DFT results

TASK gives N interstitial near the SiO2/Si3N4 interface (1.3 Å into the amorphous Si3N4 from interface 1, bonded to 1 N + 1 Si at charge +1, bonded to 1 N + 2 Si at charge -1) (remark: one site in one model; the same calculation in HSE06 missed its lab check) a transition level above valence band of amorphous Si3N4 (0/-1) of 2.10 eV.